Relaxed structures from a DFT study of N at the coincidence interface of Cu(111) with Al-terminated α-Al2O3(0001)

They can include metastable forms and reference structures, such as a clean host or a free molecule. Learned potentials proposed many of the starting structures, and made any amorphous part.

A slab (Al32Cu95NO48), relaxed in r2SCAN with the first 29 atoms held:
176
Lattice="8.8491 2.1896 0 -6.3208 6.5688 0 0 0 36.88" pbc="T T F"
O 0.33 1.472 13.375
O -2.054 2.278 13.415
O 4.767 2.576 13.393
O 2.378 3.343 13.393
O -0.175 3.919 13.4
O -2.837 4.761 13.4
O 4.237 5.027 13.393
O -5.208 5.547 13.375
O 1.584 5.838 13.415
O -0.777 6.645 13.4
O -3.318 7.209 13.415
O 1.09 8.306 13.375
Al 1.89 1.812 13.943
Al 6.336 2.918 13.943
Al -1.263 5.108 13.944
Al 3.155 6.215 13.943
Cu -2.489 2.88 16.008
Cu 0.013 2.957 16.011
Cu -3.764 5.079 16.011
Cu 1.28 5.161 16.008
Cu -2.579 7.284 16.008
Cu -0.038 7.289 16.011
Cu 1.235 0.764 16.216
Cu 2.517 2.939 16.158
Cu 5.047 2.898 16.158
Cu 7.571 2.875 16.216
Cu 3.818 5.109 16.158
Cu 2.575 7.307 16.216
Cu -1.263 5.108 16.338
Al -3.159 3.283 6.5
Al 1.266 4.379 6.5
Al -6.319 6.568 6.5
Al -1.895 7.663 6.5
O -1.109 1.205 6.765
O 3.316 2.3 6.766
O 0.777 2.815 6.766
O -1.56 3.643 6.767
O 5.201 3.909 6.766
O -4.268 4.489 6.766
O 2.864 4.737 6.766
O 0.156 5.583 6.767
O -2.383 6.099 6.767
O -4.72 6.927 6.765
O 2.041 7.194 6.765
O -0.297 8.021 6.766
Al 1.898 1.824 7.717
Al 6.322 2.919 7.717
Al -1.263 5.108 7.719
Al 3.162 6.203 7.717
Al -0.631 2.554 7.954
Al 3.794 3.649 7.954
Al -3.791 5.838 7.954
Al 0.633 6.933 7.954
O 2.886 0.793 8.974
O 0.511 1.485 8.971
O 7.309 1.888 8.971
O 4.935 2.58 8.974
O 2.298 3.195 8.975
O -0.276 4.077 8.975
O 6.721 4.29 8.973
O -2.649 4.77 8.975
O 4.149 5.171 8.974
O 1.775 5.863 8.974
O -0.863 6.478 8.975
O 3.562 7.573 8.971
Al -3.159 3.284 9.879
Al 1.265 4.378 9.878
Al -6.319 6.568 9.872
Al -1.894 7.663 9.878
Al 1.899 1.825 10.303
Al 6.321 2.919 10.303
Al -1.263 5.108 10.305
Al 3.162 6.201 10.303
O -0.982 1.035 11.193
O 3.445 2.126 11.203
O 0.86 3.013 11.196
O -1.775 3.619 11.204
O 5.287 4.108 11.203
O -4.139 4.317 11.195
O 2.65 4.712 11.203
O 0.284 5.409 11.204
O -2.297 6.297 11.204
O -4.931 6.902 11.194
O 2.124 7.388 11.194
O -0.51 7.995 11.195
Al -0.633 2.554 12.204
Al 3.794 3.649 12.213
Al -3.79 5.84 12.204
Al 0.634 6.931 12.204
Al -6.319 6.568 12.437
Al 4.433 1.099 12.451
Al 1.266 4.37 12.451
Al 5.683 5.477 12.451
Cu -1.249 2.21 18.146
Cu -3.777 6.538 18.143
Cu 1.235 6.563 18.14
Cu 1.247 2.201 18.185
Cu 3.776 2.178 18.158
Cu 6.313 2.162 18.186
Cu -2.559 4.337 18.181
Cu 0.048 4.368 18.183
Cu 2.533 4.392 18.157
Cu 5.072 4.363 18.158
Cu -1.282 6.608 18.186
Cu 3.816 6.572 18.186
Cu 2.527 8.752 18.237
Cu 2.517 1.436 20.218
Cu 5.04 1.458 20.243
Cu -1.26 3.644 20.221
Cu 1.275 3.638 20.237
Cu 3.791 3.639 20.216
Cu 6.329 3.635 20.216
Cu -2.532 5.817 20.222
Cu -0.011 5.832 20.221
Cu 2.519 5.839 20.209
Cu 5.051 5.817 20.24
Cu 1.252 8.01 20.247
Cu -0.003 1.454 20.251
Cu -5.051 5.824 20.252
Cu 1.256 0.709 22.323
Cu -2.521 2.906 22.28
Cu 0 2.91 22.294
Cu 2.526 2.898 22.279
Cu 5.051 2.907 22.29
Cu 7.58 2.901 22.312
Cu -3.793 5.093 22.31
Cu -1.269 5.1 22.299
Cu 1.256 5.106 22.276
Cu 3.781 5.103 22.276
Cu -2.549 7.271 22.291
Cu -0.024 7.284 22.299
Cu 2.518 7.289 22.305
Cu 3.776 2.151 24.335
Cu -0.002 4.372 24.348
Cu 2.517 4.362 24.312
Cu 5.056 4.369 24.313
Cu 1.23 6.566 24.346
Cu -1.257 2.174 24.359
Cu 1.26 2.168 24.361
Cu 6.308 2.164 24.368
Cu -2.52 4.366 24.361
Cu -3.816 6.536 24.416
Cu -1.306 6.55 24.381
Cu 3.784 6.562 24.357
Cu 2.516 8.729 24.415
Cu 3.783 3.612 26.328
Cu 2.481 5.832 26.337
Cu 0.015 1.441 26.44
Cu 2.519 1.434 26.447
Cu 5.034 1.431 26.43
Cu -1.243 3.643 26.416
Cu 1.266 3.637 26.389
Cu 6.326 3.627 26.373
Cu -0.05 5.848 26.406
Cu 5.085 5.825 26.366
Cu -2.586 5.809 26.523
Cu 1.259 7.98 26.497
Cu -5.084 5.777 26.553
Cu 3.765 5.088 28.21
Cu -2.419 2.87 28.43
Cu 5.046 2.936 28.375
Cu 1.144 5.13 28.382
Cu 1.287 0.722 28.523
Cu 0.02 2.925 28.5
Cu 2.454 2.931 28.48
Cu 7.666 2.892 28.455
Cu -1.294 5.116 28.497
Cu -2.554 7.298 28.565
Cu -0.024 7.333 28.578
Cu -3.784 5.039 28.747
Cu 2.497 7.262 28.818
N 3.791 6.21 29.843
Cu 2.552 4.749 30.261
Cu 4.994 4.781 30.336
Cu 3.83 2.571 30.387
Cu 6.278 2.731 30.364

A slab (Al32Cu95NO48), relaxed in r2SCAN with the first 29 atoms held:
176
Lattice="8.8491 2.1896 0 -6.3208 6.5688 0 0 0 36.88" pbc="T T F"
O 0.33 1.472 13.375
O -2.054 2.278 13.415
O 4.767 2.576 13.393
O 2.378 3.343 13.393
O -0.175 3.919 13.4
O -2.837 4.761 13.4
O 4.237 5.027 13.393
O -5.208 5.547 13.375
O 1.584 5.838 13.415
O -0.777 6.645 13.4
O -3.318 7.209 13.415
O 1.09 8.306 13.375
Al 1.89 1.812 13.943
Al 6.336 2.918 13.943
Al -1.263 5.108 13.944
Al 3.155 6.215 13.943
Cu -2.489 2.88 16.008
Cu 0.013 2.957 16.011
Cu -3.764 5.079 16.011
Cu 1.28 5.161 16.008
Cu -2.579 7.284 16.008
Cu -0.038 7.289 16.011
Cu 1.235 0.764 16.216
Cu 2.517 2.939 16.158
Cu 5.047 2.898 16.158
Cu 7.571 2.875 16.216
Cu 3.818 5.109 16.158
Cu 2.575 7.307 16.216
Cu -1.263 5.108 16.338
Al -3.159 3.283 6.5
Al 1.266 4.379 6.5
Al -6.319 6.568 6.5
Al -1.895 7.663 6.5
O -1.109 1.205 6.766
O 3.316 2.299 6.766
O 0.777 2.815 6.766
O -1.56 3.643 6.767
O 5.201 3.91 6.766
O -4.268 4.488 6.766
O 2.864 4.737 6.766
O 0.155 5.583 6.767
O -2.383 6.099 6.767
O -4.721 6.927 6.766
O 2.041 7.194 6.766
O -0.297 8.021 6.766
Al 1.898 1.824 7.718
Al 6.322 2.919 7.717
Al -1.263 5.108 7.72
Al 3.162 6.203 7.717
Al -0.631 2.554 7.954
Al 3.794 3.649 7.954
Al -3.791 5.838 7.954
Al 0.633 6.933 7.954
O 2.886 0.793 8.974
O 0.511 1.485 8.972
O 7.309 1.888 8.972
O 4.935 2.58 8.975
O 2.298 3.195 8.975
O -0.276 4.077 8.976
O 6.721 4.29 8.974
O -2.649 4.77 8.976
O 4.149 5.171 8.975
O 1.775 5.863 8.974
O -0.863 6.478 8.976
O 3.561 7.573 8.972
Al -3.159 3.284 9.879
Al 1.265 4.378 9.879
Al -6.319 6.568 9.873
Al -1.894 7.663 9.879
Al 1.899 1.825 10.303
Al 6.32 2.919 10.303
Al -1.263 5.108 10.305
Al 3.162 6.201 10.303
O -0.982 1.035 11.194
O 3.445 2.126 11.203
O 0.86 3.013 11.196
O -1.775 3.619 11.204
O 5.287 4.108 11.203
O -4.139 4.317 11.196
O 2.65 4.712 11.203
O 0.284 5.409 11.204
O -2.297 6.297 11.204
O -4.931 6.902 11.194
O 2.124 7.388 11.194
O -0.51 7.995 11.196
Al -0.633 2.554 12.204
Al 3.794 3.649 12.213
Al -3.79 5.84 12.204
Al 0.634 6.931 12.204
Al -6.319 6.568 12.437
Al 4.433 1.099 12.451
Al 1.266 4.37 12.451
Al 5.683 5.476 12.451
Cu -1.25 2.212 18.142
Cu -3.776 6.538 18.142
Cu 1.236 6.561 18.146
Cu 1.249 2.203 18.182
Cu 3.777 2.179 18.157
Cu 6.316 2.162 18.183
Cu -2.56 4.337 18.181
Cu 0.049 4.367 18.183
Cu 2.533 4.392 18.161
Cu 5.072 4.362 18.16
Cu -1.28 6.607 18.186
Cu 3.814 6.57 18.187
Cu 2.53 8.754 18.233
Cu 2.522 1.439 20.212
Cu -0.001 1.458 20.241
Cu 5.048 1.46 20.237
Cu -1.264 3.645 20.218
Cu 1.274 3.639 20.241
Cu 3.793 3.64 20.221
Cu 6.333 3.637 20.215
Cu -5.052 5.823 20.247
Cu -2.53 5.818 20.223
Cu -0.01 5.827 20.228
Cu 2.521 5.836 20.22
Cu 5.048 5.816 20.245
Cu 1.258 8.011 20.244
Cu 1.26 0.717 22.301
Cu -2.528 2.904 22.289
Cu -0.012 2.916 22.29
Cu 2.529 2.905 22.28
Cu 5.06 2.914 22.286
Cu 7.59 2.906 22.299
Cu -3.794 5.091 22.303
Cu -1.275 5.091 22.306
Cu 1.256 5.097 22.295
Cu 3.781 5.096 22.299
Cu -2.535 7.28 22.282
Cu -0.009 7.283 22.291
Cu 2.526 7.282 22.31
Cu 1.246 2.192 24.328
Cu 3.791 2.175 24.323
Cu 6.325 2.173 24.341
Cu -1.27 2.178 24.366
Cu -2.544 4.34 24.377
Cu -0.018 4.366 24.375
Cu 2.515 4.361 24.36
Cu 5.046 4.367 24.358
Cu -3.806 6.548 24.359
Cu -1.27 6.543 24.352
Cu 1.249 6.548 24.366
Cu 3.793 6.551 24.381
Cu 2.529 8.728 24.381
Cu 2.49 1.481 26.346
Cu 0 1.438 26.39
Cu 5.06 1.432 26.363
Cu 1.249 3.64 26.424
Cu 3.78 3.624 26.403
Cu 6.314 3.628 26.399
Cu -2.542 5.788 26.381
Cu 2.522 5.817 26.41
Cu 1.256 7.982 26.437
Cu -1.278 3.637 26.472
Cu -5.04 5.794 26.486
Cu -0.027 5.821 26.47
Cu 5.059 5.818 26.491
Cu -2.66 7.302 28.264
Cu 5.053 2.84 28.384
Cu 7.647 2.885 28.418
Cu 1.217 0.734 28.45
Cu -0.01 2.889 28.466
Cu 2.497 2.936 28.517
Cu 1.223 5.073 28.459
Cu 3.822 5.093 28.457
Cu 2.54 7.251 28.536
Cu -2.517 2.804 28.557
Cu -1.258 5.059 28.638
Cu 0.061 7.298 28.586
Cu -3.797 5.081 28.748
N -2.451 6.065 29.691
Cu 6.324 2.754 30.375
Cu 4.021 3.56 30.397
Cu 2.547 5.523 30.355
Cu -1.7 7.653 30.376

A slab (Al32Cu95O48), relaxed in r2SCAN with the first 29 atoms held:
175
Lattice="8.8491 2.1896 0 -6.3208 6.5688 0 0 0 36.88" pbc="T T F"
O 0.33 1.472 13.375
O -2.054 2.278 13.415
O 4.767 2.576 13.393
O 2.378 3.343 13.393
O -0.175 3.919 13.4
O -2.837 4.761 13.4
O 4.237 5.027 13.393
O -5.208 5.547 13.375
O 1.584 5.838 13.415
O -0.777 6.645 13.4
O -3.318 7.209 13.415
O 1.09 8.306 13.375
Al 1.89 1.812 13.943
Al 6.336 2.918 13.943
Al -1.263 5.108 13.944
Al 3.155 6.215 13.943
Cu -2.489 2.88 16.008
Cu 0.013 2.957 16.011
Cu -3.764 5.079 16.011
Cu 1.28 5.161 16.008
Cu -2.579 7.284 16.008
Cu -0.038 7.289 16.011
Cu 1.235 0.764 16.216
Cu 2.517 2.939 16.158
Cu 5.047 2.898 16.158
Cu 7.571 2.875 16.216
Cu 3.818 5.109 16.158
Cu 2.575 7.307 16.216
Cu -1.263 5.108 16.338
Al -3.159 3.284 6.5
Al 1.266 4.379 6.5
Al -6.319 6.568 6.5
Al -1.895 7.663 6.5
O -1.109 1.205 6.766
O 3.316 2.299 6.766
O 0.777 2.815 6.766
O -1.56 3.643 6.767
O 5.201 3.91 6.766
O -4.268 4.489 6.766
O 2.864 4.737 6.766
O 0.155 5.583 6.767
O -2.383 6.099 6.767
O -4.72 6.927 6.766
O 2.041 7.194 6.766
O -0.297 8.021 6.766
Al 1.898 1.824 7.718
Al 6.322 2.919 7.717
Al -1.263 5.108 7.72
Al 3.162 6.203 7.718
Al -0.631 2.554 7.954
Al 3.794 3.649 7.954
Al -3.791 5.838 7.954
Al 0.633 6.933 7.954
O 2.886 0.793 8.974
O 0.511 1.485 8.972
O 7.309 1.888 8.972
O 4.935 2.58 8.975
O 2.298 3.195 8.975
O -0.276 4.077 8.976
O 6.721 4.29 8.974
O -2.649 4.77 8.976
O 4.149 5.171 8.975
O 1.775 5.863 8.974
O -0.863 6.478 8.976
O 3.561 7.573 8.972
Al -3.159 3.284 9.879
Al 1.265 4.378 9.879
Al -6.319 6.568 9.873
Al -1.894 7.663 9.879
Al 1.899 1.825 10.303
Al 6.321 2.919 10.303
Al -1.263 5.108 10.305
Al 3.163 6.201 10.303
O -0.982 1.035 11.194
O 3.445 2.126 11.203
O 0.86 3.013 11.196
O -1.775 3.619 11.204
O 5.287 4.108 11.203
O -4.139 4.317 11.196
O 2.65 4.712 11.203
O 0.284 5.409 11.204
O -2.297 6.297 11.204
O -4.931 6.902 11.194
O 2.124 7.388 11.194
O -0.51 7.995 11.196
Al -0.633 2.554 12.204
Al 3.794 3.649 12.213
Al -3.79 5.84 12.204
Al 0.635 6.931 12.204
Al -6.319 6.568 12.437
Al 4.432 1.099 12.451
Al 1.266 4.37 12.451
Al 5.682 5.476 12.451
Cu -1.246 2.21 18.144
Cu -3.771 6.537 18.142
Cu 1.239 6.56 18.144
Cu 1.252 2.2 18.185
Cu 3.78 2.176 18.158
Cu 6.318 2.159 18.183
Cu -2.554 4.335 18.185
Cu 0.051 4.365 18.183
Cu 2.536 4.39 18.159
Cu 5.075 4.361 18.159
Cu -1.276 6.605 18.187
Cu 3.819 6.569 18.185
Cu 2.532 8.752 18.233
Cu 2.529 1.434 20.216
Cu 0.005 1.453 20.245
Cu 5.052 1.455 20.241
Cu -1.254 3.639 20.224
Cu 1.281 3.634 20.243
Cu 3.798 3.634 20.219
Cu 6.336 3.633 20.214
Cu -5.043 5.822 20.245
Cu -2.521 5.817 20.226
Cu -0.002 5.823 20.226
Cu 2.528 5.832 20.213
Cu 5.056 5.812 20.242
Cu 1.262 8.008 20.242
Cu 1.269 0.71 22.306
Cu -2.52 2.898 22.286
Cu 0.005 2.903 22.301
Cu 2.537 2.894 22.29
Cu 5.06 2.904 22.29
Cu 7.59 2.901 22.3
Cu -3.783 5.086 22.297
Cu -1.26 5.087 22.306
Cu 1.268 5.092 22.29
Cu 3.788 5.089 22.29
Cu -2.527 7.274 22.295
Cu -0.004 7.276 22.29
Cu 2.531 7.278 22.296
Cu 6.322 2.164 24.345
Cu 5.056 4.36 24.343
Cu -1.259 2.17 24.367
Cu 1.271 2.168 24.365
Cu 3.795 2.164 24.356
Cu -2.525 4.349 24.367
Cu 2.527 4.35 24.356
Cu 0.008 4.355 24.368
Cu -3.792 6.542 24.371
Cu -1.264 6.54 24.369
Cu 1.258 6.549 24.352
Cu 3.797 6.547 24.352
Cu 2.529 8.731 24.367
Cu 0.01 1.429 26.416
Cu 2.538 1.434 26.433
Cu 5.067 1.422 26.41
Cu -1.255 3.624 26.437
Cu 1.27 3.609 26.443
Cu 3.791 3.617 26.409
Cu 6.322 3.619 26.395
Cu -5.06 5.802 26.43
Cu -2.53 5.799 26.425
Cu 0.002 5.809 26.432
Cu 2.52 5.81 26.386
Cu 5.058 5.804 26.419
Cu 1.255 7.992 26.427
Cu 5.074 2.88 28.408
Cu 7.636 2.877 28.45
Cu 3.796 5.111 28.424
Cu 1.271 0.696 28.468
Cu -2.513 2.907 28.487
Cu -0.016 2.871 28.505
Cu 2.515 2.877 28.537
Cu -3.793 5.081 28.481
Cu -1.273 5.082 28.502
Cu 1.228 5.051 28.462
Cu -2.542 7.233 28.468
Cu 0.028 7.238 28.543
Cu 2.531 7.277 28.48
Cu 6.353 3.529 30.349
Cu 2.513 5.702 30.33
Cu 4.962 1.528 30.368
Cu 3.936 3.743 30.391

A slab (Al32Cu95NO48), relaxed in r2SCAN with the first 29 atoms held:
176
Lattice="8.8491 2.1896 0 -6.3208 6.5688 0 0 0 36.88" pbc="T T F"
O 0.33 1.472 13.375
O -2.054 2.278 13.415
O 4.767 2.576 13.393
O 2.378 3.343 13.393
O -0.175 3.919 13.4
O -2.837 4.761 13.4
O 4.237 5.027 13.393
O -5.208 5.547 13.375
O 1.584 5.838 13.415
O -0.777 6.645 13.4
O -3.318 7.209 13.415
O 1.09 8.306 13.375
Al 1.89 1.812 13.943
Al 6.336 2.918 13.943
Al -1.263 5.108 13.944
Al 3.155 6.215 13.943
Cu -2.489 2.88 16.008
Cu 0.013 2.957 16.011
Cu -3.764 5.079 16.011
Cu 1.28 5.161 16.008
Cu -2.579 7.284 16.008
Cu -0.038 7.289 16.011
Cu 1.235 0.764 16.216
Cu 2.517 2.939 16.158
Cu 5.047 2.898 16.158
Cu 7.571 2.875 16.216
Cu 3.818 5.109 16.158
Cu 2.575 7.307 16.216
Cu -1.263 5.108 16.338
Al -3.159 3.283 6.5
Al 1.266 4.379 6.5
Al -6.319 6.568 6.5
Al -1.895 7.663 6.5
O -1.109 1.205 6.766
O 3.316 2.299 6.766
O 0.777 2.815 6.766
O -1.56 3.643 6.767
O 5.201 3.909 6.766
O -4.269 4.489 6.766
O 2.864 4.737 6.766
O 0.155 5.583 6.767
O -2.383 6.099 6.767
O -4.721 6.927 6.766
O 2.041 7.194 6.766
O -0.297 8.021 6.766
Al 1.898 1.824 7.718
Al 6.322 2.919 7.717
Al -1.263 5.108 7.72
Al 3.162 6.203 7.717
Al -0.631 2.554 7.954
Al 3.794 3.649 7.954
Al -3.791 5.838 7.954
Al 0.633 6.933 7.954
O 2.886 0.793 8.974
O 0.511 1.485 8.972
O 7.309 1.888 8.972
O 4.935 2.58 8.975
O 2.298 3.195 8.975
O -0.276 4.077 8.976
O 6.721 4.29 8.974
O -2.649 4.77 8.976
O 4.149 5.171 8.975
O 1.775 5.863 8.974
O -0.863 6.478 8.976
O 3.561 7.573 8.972
Al -3.159 3.284 9.879
Al 1.265 4.378 9.879
Al -6.319 6.568 9.873
Al -1.894 7.663 9.879
Al 1.899 1.825 10.303
Al 6.32 2.919 10.303
Al -1.263 5.108 10.305
Al 3.162 6.201 10.303
O -0.982 1.035 11.194
O 3.445 2.126 11.203
O 0.86 3.013 11.196
O -1.775 3.619 11.204
O 5.287 4.108 11.203
O -4.139 4.317 11.196
O 2.65 4.712 11.203
O 0.284 5.409 11.204
O -2.297 6.297 11.204
O -4.931 6.902 11.194
O 2.124 7.388 11.194
O -0.51 7.995 11.196
Al -0.633 2.554 12.204
Al 3.794 3.648 12.213
Al -3.79 5.84 12.204
Al 0.634 6.931 12.204
Al -6.319 6.568 12.437
Al 4.433 1.099 12.451
Al 1.266 4.37 12.451
Al 5.683 5.476 12.451
Cu -1.252 2.214 18.148
Cu -3.776 6.538 18.141
Cu 1.234 6.562 18.144
Cu 1.245 2.203 18.183
Cu 3.774 2.179 18.158
Cu 6.313 2.165 18.184
Cu -2.559 4.339 18.184
Cu 0.043 4.369 18.188
Cu 2.529 4.393 18.157
Cu 5.07 4.363 18.161
Cu -1.282 6.61 18.186
Cu 3.815 6.569 18.184
Cu 2.528 8.755 18.234
Cu 2.518 1.439 20.209
Cu -0.007 1.46 20.249
Cu 5.045 1.464 20.243
Cu -1.266 3.648 20.233
Cu 1.27 3.637 20.243
Cu 3.784 3.639 20.218
Cu 6.327 3.641 20.221
Cu -5.052 5.824 20.24
Cu -2.529 5.824 20.225
Cu -0.015 5.832 20.229
Cu 2.519 5.836 20.213
Cu 5.05 5.815 20.241
Cu 1.25 8.015 20.241
Cu 1.258 0.716 22.294
Cu -2.533 2.908 22.306
Cu -0.016 2.915 22.308
Cu 2.522 2.895 22.288
Cu 5.048 2.921 22.294
Cu 7.576 2.91 22.305
Cu -3.791 5.091 22.288
Cu -1.274 5.102 22.321
Cu 1.249 5.1 22.281
Cu 3.782 5.095 22.288
Cu -2.535 7.289 22.286
Cu -0.017 7.29 22.299
Cu 2.516 7.287 22.29
Cu 2.508 4.356 24.322
Cu -3.792 6.541 24.337
Cu 1.238 6.55 24.348
Cu 3.785 6.553 24.332
Cu -1.282 2.168 24.399
Cu 1.244 2.172 24.354
Cu 3.793 2.172 24.357
Cu 6.3 2.182 24.359
Cu -2.539 4.362 24.383
Cu -0.02 4.37 24.384
Cu 5.046 4.369 24.38
Cu -1.279 6.569 24.395
Cu 2.525 8.749 24.356
Cu 2.53 1.421 26.365
Cu 1.234 3.641 26.407
Cu 3.747 3.644 26.399
Cu -5.025 5.827 26.388
Cu -2.53 5.812 26.444
Cu 2.496 5.815 26.358
Cu 5.034 5.834 26.434
Cu 1.271 8.005 26.356
Cu 0.014 1.435 26.454
Cu 5.048 1.463 26.482
Cu -1.292 3.606 26.461
Cu 6.285 3.631 26.477
Cu -0.021 5.817 26.465
N 5.942 2.378 28.063
Cu 2.559 7.357 28.316
Cu 2.441 2.852 28.351
Cu 3.682 5.14 28.388
Cu 1.302 0.694 28.533
Cu -0.024 2.885 28.515
Cu 7.693 2.917 28.545
Cu -1.272 5.044 28.519
Cu -2.508 7.207 28.472
Cu -2.56 2.906 28.558
Cu 1.221 5.05 28.561
Cu -3.785 5.076 28.592
Cu 0.081 7.175 28.613
Cu 4.71 3.038 29.313
Cu 2.747 1.609 30.337
Cu 2.365 6.322 30.349
Cu 2.782 4.014 30.407
Cu 4.742 5.511 30.407

A slab (Al32Cu95O48), relaxed in r2SCAN with the first 29 atoms held:
175
Lattice="8.8491 2.1896 0 -6.3208 6.5688 0 0 0 36.88" pbc="T T F"
O 0.33 1.472 13.375
O -2.054 2.278 13.415
O 4.767 2.576 13.393
O 2.378 3.343 13.393
O -0.175 3.919 13.4
O -2.837 4.761 13.4
O 4.237 5.027 13.393
O -5.208 5.547 13.375
O 1.584 5.838 13.415
O -0.777 6.645 13.4
O -3.318 7.209 13.415
O 1.09 8.306 13.375
Al 1.89 1.812 13.943
Al 6.336 2.918 13.943
Al -1.263 5.108 13.944
Al 3.155 6.215 13.943
Cu -2.489 2.88 16.008
Cu 0.013 2.957 16.011
Cu -3.764 5.079 16.011
Cu 1.28 5.161 16.008
Cu -2.579 7.284 16.008
Cu -0.038 7.289 16.011
Cu 1.235 0.764 16.216
Cu 2.517 2.939 16.158
Cu 5.047 2.898 16.158
Cu 7.571 2.875 16.216
Cu 3.818 5.109 16.158
Cu 2.575 7.307 16.216
Cu -1.263 5.108 16.338
Al -3.159 3.284 6.5
Al 1.265 4.379 6.5
Al -6.319 6.568 6.5
Al -1.895 7.663 6.5
O -1.109 1.205 6.766
O 3.316 2.299 6.766
O 0.777 2.815 6.766
O -1.56 3.643 6.767
O 5.201 3.909 6.766
O -4.268 4.489 6.766
O 2.864 4.737 6.766
O 0.155 5.583 6.767
O -2.383 6.099 6.767
O -4.721 6.927 6.766
O 2.041 7.194 6.766
O -0.297 8.021 6.766
Al 1.898 1.824 7.718
Al 6.322 2.919 7.718
Al -1.263 5.108 7.72
Al 3.162 6.203 7.717
Al -0.631 2.554 7.954
Al 3.794 3.649 7.954
Al -3.791 5.838 7.954
Al 0.633 6.933 7.954
O 2.886 0.793 8.974
O 0.511 1.485 8.972
O 7.309 1.888 8.972
O 4.935 2.58 8.975
O 2.298 3.195 8.975
O -0.276 4.077 8.976
O 6.721 4.29 8.974
O -2.649 4.77 8.976
O 4.149 5.171 8.975
O 1.775 5.863 8.974
O -0.863 6.478 8.976
O 3.561 7.573 8.972
Al -3.159 3.284 9.879
Al 1.265 4.378 9.879
Al -6.319 6.568 9.873
Al -1.894 7.663 9.879
Al 1.899 1.825 10.303
Al 6.32 2.919 10.303
Al -1.263 5.108 10.305
Al 3.162 6.201 10.303
O -0.982 1.035 11.194
O 3.445 2.126 11.203
O 0.86 3.013 11.196
O -1.776 3.619 11.204
O 5.287 4.108 11.203
O -4.139 4.317 11.196
O 2.65 4.712 11.203
O 0.284 5.409 11.204
O -2.297 6.297 11.204
O -4.931 6.902 11.194
O 2.124 7.388 11.194
O -0.51 7.995 11.196
Al -0.633 2.554 12.204
Al 3.794 3.649 12.213
Al -3.79 5.84 12.204
Al 0.634 6.931 12.204
Al -6.319 6.568 12.437
Al 4.432 1.099 12.451
Al 1.267 4.37 12.451
Al 5.682 5.476 12.451
Cu -1.252 2.212 18.144
Cu -3.777 6.538 18.142
Cu 1.234 6.562 18.143
Cu 1.246 2.202 18.185
Cu 3.776 2.177 18.158
Cu 6.314 2.163 18.185
Cu -2.559 4.338 18.184
Cu 0.045 4.368 18.186
Cu 2.53 4.392 18.158
Cu 5.069 4.362 18.16
Cu -1.282 6.608 18.186
Cu 3.814 6.569 18.184
Cu 2.528 8.755 18.233
Cu 2.519 1.439 20.212
Cu -0.008 1.457 20.247
Cu 5.045 1.459 20.244
Cu -1.265 3.644 20.226
Cu 1.273 3.638 20.242
Cu 3.787 3.637 20.218
Cu 6.327 3.638 20.218
Cu -5.053 5.824 20.242
Cu -2.53 5.822 20.225
Cu -0.012 5.83 20.226
Cu 2.52 5.836 20.214
Cu 5.047 5.814 20.24
Cu 1.253 8.013 20.244
Cu 1.254 0.715 22.297
Cu -2.535 2.905 22.295
Cu -0.011 2.913 22.298
Cu 2.523 2.898 22.291
Cu 5.048 2.912 22.291
Cu 7.573 2.906 22.307
Cu -3.796 5.09 22.291
Cu -1.274 5.097 22.307
Cu 1.252 5.101 22.287
Cu 3.778 5.093 22.289
Cu -2.541 7.283 22.291
Cu -0.014 7.284 22.302
Cu 2.516 7.285 22.299
Cu 2.51 4.359 24.343
Cu 3.778 6.553 24.345
Cu -1.277 2.174 24.37
Cu 1.245 2.175 24.352
Cu 3.783 2.173 24.356
Cu 6.299 2.176 24.365
Cu -2.541 4.364 24.37
Cu -0.011 4.368 24.367
Cu 5.041 4.364 24.357
Cu -3.808 6.543 24.352
Cu -1.285 6.558 24.37
Cu 1.243 6.554 24.368
Cu 2.516 8.743 24.368
Cu -0.013 1.436 26.43
Cu 2.511 1.426 26.385
Cu 5.04 1.444 26.445
Cu -1.275 3.627 26.426
Cu 1.247 3.629 26.42
Cu 3.774 3.623 26.41
Cu 6.292 3.629 26.431
Cu -5.068 5.808 26.427
Cu -2.55 5.814 26.434
Cu -0.028 5.819 26.438
Cu 2.507 5.815 26.395
Cu 5.037 5.827 26.411
Cu 1.239 8.012 26.416
Cu 2.474 2.872 28.422
Cu 3.767 5.095 28.408
Cu 2.488 7.316 28.448
Cu 1.229 0.694 28.478
Cu -2.513 2.893 28.466
Cu -0.024 2.886 28.483
Cu 5.048 2.884 28.539
Cu 7.56 2.896 28.468
Cu -3.805 5.114 28.546
Cu -1.288 5.068 28.503
Cu 1.217 5.082 28.49
Cu -2.513 7.25 28.465
Cu -0.002 7.263 28.506
Cu 2.591 1.468 30.33
Cu 3.58 3.678 30.391
Cu 4.999 5.662 30.368
Cu 2.572 5.886 30.35
